According to PBEsol+DMFT, FeAu5 (space group Cmmm) (remark: not the ground state) has a largest persistent d-electron local moment in the paramagnet of 2.799 μ_B and a maximum short-time (τ = 0) d-shell moment of 2.875 μ_B. At the PBEsol+DMFT level, Co2GaGe (space group Fm-3m) (+2.25% uniaxial strain along [111]) shows a largest persistent d-electron local moment in the paramagnet of 0.344 μ_B, a maximum short-time (τ = 0) d-shell moment of 1.374 μ_B and a quasiparticle mass enhancement of 1.658. At the PBEsol+DMFT level, Fe₃Ni₂ (space group No. 123) (uniaxial strain ε = -0.8% along [100]) shows a largest persistent d-electron local moment in the paramagnet of 2.205 μ_B and a maximum short-time (τ = 0) d-shell moment of 2.573 μ_B. According to PBEsol+DMFT, VRhTe (space group No. 216) has a largest persistent d-electron local moment in the paramagnet of 2.208 μ_B and a maximum short-time (τ = 0) d-shell moment of 2.706 μ_B. According to PBEsol+DMFT, RuMn2Al3 (space group P4/mmm) has a largest persistent d-electron local moment in the paramagnet of 2.247 μ_B and a maximum short-time (τ = 0) d-shell moment of 2.744 μ_B. At the PBEsol+DMFT level, Co₂Fe₅Pd (space group No. 44) shows a largest persistent d-electron local moment in the paramagnet of 1.978 μ_B, a maximum short-time (τ = 0) d-shell moment of 2.490 μ_B and a quasiparticle mass enhancement of 3.272. At the PBEsol+DMFT level, SrLaVO4 (space group Fmm2) shows a largest persistent d-electron local moment in the paramagnet of 1.870 μ_B and a maximum short-time (τ = 0) d-shell moment of 2.124 μ_B. At the PBEsol+DMFT level, TaFe6Ga (space group P4/mmm) (+1.5% uniaxial strain along [001]) shows a largest persistent d-electron local moment in the paramagnet of 1.471 μ_B and a maximum short-time (τ = 0) d-shell moment of 2.157 μ_B. At the PBEsol+DMFT level, Y2ScRu9 (space group R-3m) shows a largest persistent d-electron local moment in the paramagnet of 0.294 μ_B, a maximum short-time (τ = 0) d-shell moment of 1.593 μ_B and a quasiparticle mass enhancement of 1.285. At the PBEsol+DMFT level, pyrochlore Y₂Ru₂O₇ (uniaxial strain ε = -0.5% along [001]) shows a largest persistent d-electron local moment in the paramagnet of 1.666 μ_B and a maximum short-time (τ = 0) d-shell moment of 2.071 μ_B. At the PBEsol+DMFT level, VPd₅Te (space group No. 123) (uniaxial strain ε = -0.75% along [001]) shows a largest persistent d-electron local moment in the paramagnet of 2.175 μ_B and a maximum short-time (τ = 0) d-shell moment of 2.664 μ_B. According to PBEsol+DMFT, Na2ScCrO4 (space group P2/m) has a largest persistent d-electron local moment in the paramagnet of 2.933 μ_B and a maximum short-time (τ = 0) d-shell moment of 3.072 μ_B.